DFT results

When Ag-site Pb (PbAg) (11-fold site) in Ag2CuSn in P21/m (with 25% lead and -1.2% equibiaxial strain parallel to (001) in the ordered crystal's frame) is calculated with optB88-vdW, the density of states N(E) averaged over approximately EF ± 0.4 eV is 0.325 states/eV per atom.

When Li3Ag in P63/mmc is calculated with optB88-vdW, the density of states N(E) averaged over approximately EF ± 0.4 eV is 0.342 states/eV per atom.

We ran PBEsol on PtPd2NiSi4 in Pm and found that its density of states N(E) averaged over approximately EF ± 0.4 eV is 0.267 states/eV per atom.

When elemental sulfur in Pm-3m is calculated with r2SCAN+D3(BJ), the density of states N(E) averaged over approximately EF ± 0.4 eV is 0.432 states/eV per atom.